Computed values

r2SCAN gives Mg2ZnO3 (space group Pmmm) an orientation-averaged phonon thermal conductivity at 300 K of 17.05 W m⁻¹ K⁻¹ and an isotopically pure lattice thermal conductivity κ_pure at 300 K, averaged over x, y and z of 17.49 W m⁻¹ K⁻¹.

PBEsol gives ordered BaAgAs0.5P0.5 (space group P-6m2) a lowest optical phonon frequency at Γ (imaginary shown as negative) of 68.63 cm⁻¹.